Computed values

Q: What does r²SCAN+rVV10 give for cubic (B1) Al₀.₆₇Sc₀.₃₃N with 6.25% Be on the cation sublattice and 2.08% compensating vacancies on the N sublattice (stress-free, Al₂₉Sc₁₆Be₃N₄₇ SQS supercell, one configuration)?
A: The mean Bader charge of Al is 2.52 e, the mean Bader charge of Sc is 1.89 e, the mean Bader charge of Be is 1.73 e and the mean Bader charge of N is -2.31 e.

Q: What does r²SCAN+rVV10 give for P21/c ZrO₂ co-doped with 12.5% Al and 6.25% Ti on the cation sublattice, charge-compensated by vacancies on 3.12% of O sites (stress-free, Zr₂₆Al₄Ti₂O₆₂ SQS supercell, one configuration)?
A: The mean Bader charge of Al is 2.59 e, the mean Bader charge of Zr is 2.68 e, the mean Bader charge of Ti is 2.31 e and the mean Bader charge of O is -1.36 e.

Q: What does r²SCAN+rVV10 give for wz-AlN with a cation-site Y concentration of 33.3% ((0001) film, equibiaxial strain -1%, one SQS realization, cell contents Al₃₂Y₁₆N₄₈)?
A: The mean Bader charge of Al is 2.48 e, the mean Bader charge of Y is 1.95 e and the mean Bader charge of N is -2.31 e.

Task: estimate the r²SCAN+rVV10 result for wurtzite Al0.75Sc0.25N with Y on 16.7% of the cation sites ((0001) film at 0% biaxial strain, one quasi-random Al28Sc12Y8N48 cell).
Answer: mean Bader charge of Al 2.48 e, mean Bader charge of Y 1.97 e, mean Bader charge of Sc 1.88 e and mean Bader charge of N -2.25 e

Task: estimate the r²SCAN+rVV10 result for wz-Al₀.₇₅Sc₀.₂₅N with a cation-site Y concentration of 4.17% (stress-free, Al₃₄Sc₁₂Y₂N₄₈ SQS supercell, one configuration).
Answer: mean Bader charge of Al 2.49 e, mean Bader charge of Sc 1.89 e, mean Bader charge of Y 1.97 e and mean Bader charge of N -2.32 e

Task: estimate the r²SCAN+rVV10 result for sphalerite-structure AlN:(Sr,Zr) with 16.7 at.% Sr and 16.7 at.% Zr relative to all cations (stress-free, Al₃₂Sr₈Zr₈N₄₈ SQS supercell, one configuration).
Answer: mean Bader charge of Al 2.47 e, mean Bader charge of Zr 2.24 e, mean Bader charge of Sr 1.42 e and mean Bader charge of N -2.26 e

Task: estimate the r²SCAN+rVV10 result for sphalerite-structure AlN:(Ca,Ti) with 4.17 at.% Ca and 4.17 at.% Ti relative to all cations (stress-free, Al₄₄Ca₂Ti₂N₄₈ SQS supercell, one configuration).
Answer: mean Bader charge of Al 2.49 e, mean Bader charge of Ti 2.03 e, mean Bader charge of Ca 1.40 e and mean Bader charge of N -2.42 e

Q: What does r²SCAN+rVV10 give for wz-AlN with a cation-site Cr concentration of 4.17% (stress-free, Al₄₆Cr₂N₄₈ SQS supercell, one configuration)?
A: The mean Bader charge of Al is 2.50 e, the mean Bader charge of Cr is 1.59 e and the mean Bader charge of N is -2.46 e.

Task: estimate the r²SCAN+rVV10 result for cubic rocksalt (B1) Al₀.₆₇Sc₀.₃₃N with zinc and titanium substituting 4.17% and 4.17% of the cations, respectively (stress-free, Al₂₈Sc₁₆Ti₂Zn₂N₄₈ SQS supercell, one configuration).
Answer: mean Bader charge of Al 2.52 e, mean Bader charge of Sc 1.89 e, mean Bader charge of Zn 1.15 e, mean Bader charge of Ti 2.10 e and mean Bader charge of N -2.24 e

Task: estimate the r²SCAN+rVV10 result for B3-type Al₀.₈₃Sc₀.₁₇N with In at 12.5% cation-site occupancy (stress-free, Al₃₄Sc₈In₆N₄₈ SQS supercell, one configuration).
Answer: mean Bader charge of Al 2.49 e, mean Bader charge of Sc 1.87 e, mean Bader charge of In 1.49 e and mean Bader charge of N -2.26 e

Q: What does r²SCAN+rVV10 give for Er-doped rocksalt AlN with 41.7% of the cation sites substituted (stress-free, Al₂₈Er₂₀N₄₈ SQS supercell, one configuration)?
A: The mean Bader charge of Al is 2.48 e, the mean Bader charge of Er is 1.92 e and the mean Bader charge of N is -2.25 e.

Task: estimate the r²SCAN+rVV10 result for zinc and silicon co-doped AlN, hexagonal BN-like polymorph with planarity enforced, 25% and 25% of cation sites respectively (stress-free, Al₂₄Zn₁₂Si₁₂N₄₈ SQS supercell, one configuration).
Answer: mean Bader charge of Al 2.52 e, mean Bader charge of Zn 1.16 e, mean Bader charge of Si 3.14 e and mean Bader charge of N -2.34 e

Q: What does r²SCAN+rVV10 give for zincblende Al₀.₆₇Sc₀.₃₃N containing substitutional Be (2.08 at.%, cation basis) and O (2.08 at.%, anion basis) (stress-free, Al₃₁Sc₁₆BeN₄₇O SQS supercell, one configuration)?
A: The mean Bader charge of Al is 2.48 e, the mean Bader charge of Sc is 1.87 e, the mean Bader charge of Be is 1.73 e, the mean Bader charge of N is -2.28 e and the mean Bader charge of O is -1.66 e.

Q: What does r²SCAN+rVV10 give for zinc and hafnium co-doped AlN, hexagonal BN-like polymorph with planarity enforced, 25% and 25% of cation sites respectively (stress-free, Al₂₄Zn₁₂Hf₁₂N₄₈ SQS supercell, one configuration)?
A: The mean Bader charge of Al is 2.51 e, the mean Bader charge of Zn is 1.13 e, the mean Bader charge of Hf is 2.35 e and the mean Bader charge of N is -2.12 e.

Task: estimate the r²SCAN+rVV10 result for calcium and hafnium co-doped Al₀.₆₇Sc₀.₃₃N, hexagonal BN-like polymorph with planarity enforced, 2.08% and 2.08% of cation sites respectively (stress-free, Al₃₀Sc₁₆HfCaN₄₈ SQS supercell, one configuration).
Answer: mean Bader charge of Al 2.51 e, mean Bader charge of Sc 1.88 e, mean Bader charge of Ca 1.38 e, mean Bader charge of Hf 2.36 e and mean Bader charge of N -2.27 e

Task: estimate the r²SCAN+rVV10 result for wz-AlN with a cation-site In concentration of 33.3% ((0001) film, equibiaxial strain -2%, one SQS realization, cell contents Al₃₂In₁₆N₄₈).
Answer: mean Bader charge of Al 2.50 e, mean Bader charge of In 1.55 e and mean Bader charge of N -2.18 e